DFT results

Within DFT-HSE06, a neutral Au vacancy in Sr2Au (I4/mcm) (24-atom cell, Au-rich) (remark: doubtful: it includes the strain energy of another functional's geometry) is found to have an E_f of 1.64 eV.
Zn substituting for Cd in a sheet of CdBr2 (1 in 12) was studied in DFT-HSE06, where its computed largest energy gap near the Fermi level equals 4.544 eV and its computed E_gap (HOMO-LUMO) equals 4.544 eV.
tetragonal intermetallic ScIrAu₂ (P4/mmm) was studied in DFT-r2SCAN, where its density of states within about 0.4 eV of the Fermi energy equals 0.185 states/eV per atom.
Within SG4, a neutral As-on-P antisite (site 2 of 2) in Ga4PAs3 (Pm) (32-atom cell, from the pure elements) (remark: doubtful: it includes the strain energy of another functional's geometry) is found to have an E_f of 0.15 eV.